DFT results

With r2SCAN, we obtain for orthorhombic GaNbSi (No. 63) a mean atomic volume of 15.4 Å^3/atom. Calculations on orthorhombic GeO6Pd2 (No. 58) with r2SCAN yield a mean atomic volume of 10.4 Å^3/atom.